Computed values

We ran r²SCAN on a V_O–2H complex near the a-Al$_{2}$O$_{3}$/β-Ga$_{2}$O$_{3}$($\bar{2}$01) interface (3.3 Å into the β-Ga2O3 from interface 1) (remark: one site in one model; the passivant doesn't stay bonded at the defect; not checked against measurements) and found that its binding energy (positive if bound) relative to 2 separate atoms of interstitial H 4.3 Å into the β-Ga2O3 (Fermi level at the VBM of β-Ga2O3) is -1.26 eV.